## BaSeS in Cc
DFT-LDA results
ΔE_mix vs. C2/c BaS2 and C2/c BaSe2: 18.36 meV/atom